crystal & symmetry & system & method & result \\
\hline
TaRu$_2$Si & P4/mmm, no. 123 & - & PBEsol & density of states N(E) averaged over approximately E$_F$ ± 0.2 eV 0.619 states/eV per atom; average Fermi velocity 4.715 10⁵ m/s; polycrystalline shear modulus in the Voigt-Reuss-Hill approximation 112.1 GPa; polycrystalline Young's modulus (Hill) 296.7 GPa; second-order elastic constant C$_{11}$ 448.3 GPa; second-order elastic constant C$_{12}$ 171.9 GPa \\
TiSiO$_4$ & I4$_1$/a, no. 88 & - & DD-r²SCANH & theoretical minimum direct energy gap 4.686 eV \\
Al$_5$Sn & Cmmm, no. 65 & constrained to the Al$_5$Ge lattice & PBEsol & theoretical band-gap energy 0.00 eV \\
TiVW$_2$N$_4$ & Amm2, no. 38 & - & PBEsol & Debye temperature derived from elastic moduli 738.0 K \\